Simulation summary

TiTa2O7 in C2/c by DFT-r2SCAN => calculated density 7.57 g cm⁻³, E_compound − E_competing phases 19 meV/atom, atomization energy per atom 7.16 eV atom⁻¹
Cs2GeTeS2 in C2/m by r²SCAN+rVV10 => calculated density 4.00 g cm⁻³, E_compound − E_competing phases 29 meV/atom, atomization energy per atom 3.40 eV atom⁻¹